At the rev-vdW-DF2 level, the reaction SiCl2N(CH3)2* → SiClN(CH3)2* + Cl* on Ni/Si-terminated NiSi(010) (axes b < a < c) (remark: not checked against measurements) shows a ΔE_rxn (species adsorbed separately) of -0.81 eV. According to RPBE, Cu(Pd) Σ11 (332)/[11̄0] symmetric tilt grain boundary, fcc Cu host with Pd at the boundary (one solute atom per 1.20 nm²) (remark: only its sign in r2SCAN was checked against measurements) has a Rice-Wang ΔW_sep per solute, no solute migration to a better surface site after cleavage (< 0 embrittling) of 0.10 eV.